First-principles data

With transition-state theory on r2SCAN+rVV10, we obtain for the reaction O-H* + HfCp(OMe)3 → O-Hf(C5H5)(OMe)2* + MeOH (HfCp(OMe)3 = (cyclopentadienyl)trimethoxohafnium) at a full inhibitor layer of bis(dimethylamino)dimethylsilane (bound by SiMe2(NMe2)2 + H* → SiC4H12N* + C2H7N; 1.7 per nm²) on a-HfO2 with an OH site density of 6.7 sites/nm² (1.19 nm² slab cell, gas phase at 10 Pa) (remark: not checked against measurements; from a constrained structure, not a true saddle; includes a rearrangement of the surface; one patch of a glass that a learned potential made; the top may be a constrained point on the way into the layer; with estimated vibrations) a log10 of the prefactor of the reaction from the adsorbed state in s⁻¹ at 250 °C of 8.1 and a log10 of the rate constant from the adsorbed state in s⁻¹ at 250 °C of 0.6.